DFT results

With GFN1-xTB (tight binding), we obtain for monoclinic CSi (space group Cm) a ΔH_mix from the C2/m end members Si and C of 120.6 meV atom⁻¹.